Computed values

When a (010) slab of AsMo₂S₂ [P2₁/m, no. 11] (4.7 Å film) is calculated with PET-OMAD-S (machine-learned potential), the surface energy σ is 1.28 J/m^2.
When a (100) slab of Pb₅SSe₂Te₂ [Immm, no. 71] (8.8 Å film) is calculated with WC (remark: doubtful: it includes the strain energy of another functional's geometry), the surface energy σ is 0.38 J/m^2.
We ran DFT-r2SCAN on a (100) slab of Ag₇In₃ [C2/m, no. 12] (14.6 Å film) and found that its surface energy σ is 0.81 J/m^2.
We ran DFT-HSE06 on a (110) slab of Fe₄NiPt₅ [P4/mmm, no. 123] (7.6 Å film) (remark: doubtful: it includes the strain energy of another functional's geometry) and found that its surface energy σ is 2.00 J/m^2.